Simulation summary

Task: estimate the RPBE at r2SCAN's lattice result for the (Si_N + Al_Si) complex in beta-Si3N4 [#176] (charge state +4, Cs symmetry).
Answer: length of the shortest Al–N bond at the defect center 1.845 angstrom